Computed values

When Li2BaCdAs2 (space group P3m1) is calculated with r2SCAN, the calculated band gap is 0.75 eV. We ran r2SCAN+rVV10 on rhombohedral CrInS3 (space group No. 161) and found that its electron effective mass is 1.20 m_e. When tetragonal Al2TiLi (space group No. 139) is calculated with r2SCAN, the density is 2.82 g/cm³, the energy above competing phases is 208 meV/atom, the cohesive energy is 3.51 eV/atom and the states at Fermi level is 0.50 per eV per atom. We ran r2SCAN on tetragonal CoCaAsF (space group No. 129) and found that its formation energy is -1.98 eV/atom.